| formula | system | method | remark | shortest bond length W-W [Å] | longest bond length W-W [Å] | bond length W-F (to the adsorbate) [Å] |
|---|---|---|---|---|---|---|
| bare W(110) | surface W atom (bonded to 10 W, and to F of the adsorbate; 0.1 Å above the adsorbate-free surface's top heavy atom; one of 4 alike) beside reacted F2 (split into 2 × F (on W)), coverage 0.88 per nm² | r2SCAN+rVV10 | other products may be lower | 2.68 | 3.20 | 2.12 |